## fluorite-type TiH2, (1 1 0) slab, film thickness 10.9 Å
DFT-PBE results
electron work function: 3.19 eV

## Cu, (001)-oriented film, t ≈ 14 Å, outermost Cu atoms replaced with Pd
r2SCAN+rVV10 results
electron work function: 5.18 eV

## In2SbBi, 2D slab
DFT-PBEsol results
electron work function: 4.62 eV

## FeCoNi, (010)-oriented film, thickness ≈ 9 Å, indices referred to the ordered cell
DFT-r2SCAN results
electron work function: 4.48 eV

## Hf4ZnSi [#97], (1 0 0) slab, film thickness 9.9 Å
DFT-PBE results
electron work function: 3.08 eV

## TaWS4, V substituting for Ta in a sheet, 1 in 6
DFT-r2SCAN results
electron work function: 5.99 eV

## Y2AlSi2 [#71], (1 0 0) slab, film thickness 4.1 Å
DFT-PBE results
electron work function: 3.57 eV

## FePtNi [#156], (11-20) slab, film thickness 6.6 Å
DFT-PBEsol results
electron work function: 4.75 eV